Computed values

formula, symmetry, theory, remark, ΔH_mix relative to Ni3AuSn6 (R-3m) and Ni3AuPb6 (R-3m) [meV/atom]
Au2Ni6Pb11Sn, Pm, HSE06, doubtful: it includes the strain energy of another functional's geometry, 1.388